Simulation summary

With r2SCAN+SOC, we obtain for NbWAl6 (P4/mmm) a ΔE_f of -0.30 eV/atom.
Calculations on rhombohedral In3Ga4As3Sb4 (R3m, No. 160) with DFT-PBE yield a ΔE_f of -0.18 eV/atom.
Calculations on monoclinic ZrSiO4 (P21, No. 4) with DFT-PBE yield a ΔE_f of -3.03 eV/atom. Experimentally, ZrSiO4 (phase not stated) has a formation enthalpy of -2033.4 kJ/mol, or -3.5125 eV/atom (298 K).
Calculations on nevskite (BiSe) with rVV10 (remark: doubtful: it includes the strain energy of another functional's geometry) yield a ΔE_f of -0.30 eV/atom. Experiment gives it a formation enthalpy of -48.1 kJ/mol (298.15 K, direct synthesis calorimetry).
Calculations on tetragonal Li2BC2 (I4/mmm, No. 139) with PET-OMAD-S (machine-learned potential) yield a ΔE_f of 0.77 eV/atom.
With SCAN, we obtain for ZrTiC (R3m) (remark: doubtful: it includes the strain energy of another functional's geometry) a ΔE_f of -0.73 eV/atom.
With optB86b-vdW, we obtain for cubic Al4PN3 (P-43m, No. 215) a ΔE_f of -1.08 eV/atom.
Calculations on CdZn3Se4 (Pm) with DFT-PBEsol yield a ΔE_f of -0.62 eV/atom.
With DFT (LDA), we obtain for orthorhombic Fe2CoPt (Cmcm, No. 63) (remark: doubtful: it includes the strain energy of another functional's geometry) a ΔE_f of -0.01 eV/atom.
With optB88-vdW, we obtain for hexagonal TaWNi6 (P-6m2, No. 187) (remark: doubtful: it includes the strain energy of another functional's geometry) a ΔE_f of -0.20 eV/atom.
Calculations on trigonal CoNiSn (P3m1, No. 156) with vdW-DF (remark: doubtful: it includes the strain energy of another functional's geometry) yield a ΔE_f of 0.22 eV/atom.
Calculations on trigonal CdZnSSe (P3m1, No. 156) with DFT-PBEsol yield a ΔE_f of -0.64 eV/atom.